Calculations on a sheet of Sc2PTe2 (R-3m) (1 layer) with rVV10 yield an energy of cleavage of 0.45 J m-2.

Calculations on intermetallic Ti4TaFe5 (P4/mmm) with r²SCAN (remark: doubtful) yield a total magnetic moment per atom of 0.11 μ_B/atom.

Calculations on Ge substituting for Sb (site 1 of 2) in In6AlP5Sb2 (P1) (1 in 4) with r²SCAN yield a lattice parameter along the a axis of 4.147 angstrom, a unit-cell parameter b of 7.347 angstrom, a lattice constant c of 12.90 angstrom, an average bond length at the dopant site (4 nearest neighbors) of 2.621 angstrom and a relative change in volume per atom of -1.596 %.

Calculations on intermetallic ZrPdAl5 (P4/mmm) with AM05 yield a density of states within about 0.4 eV of the Fermi energy of 0.399 states/eV per atom.

With SG4, we obtain for Ta2MoGa2 (P4/mbm) a calculated E_g of 0.00 eV.

Calculations on Ca3Pd2Au (P4/mmm) with PBEsol yield a bulk modulus K of 61 GPa.

In experiments on O2Si (amorphous), the electron affinity is 0.9 eV (300 K, approximate). With WC, we obtain for the cristobalite O2Si(101) surface (P41212) (4.1 Å slab) an electron affinity (EA) of 2.28 eV.

Calculations on the double perovskite Ca2MgO6W(010) surface (11.1 Å slab) with CHGNet 0.3.0 (machine-learned potential) yield a specific surface energy of 1.14 J m-2.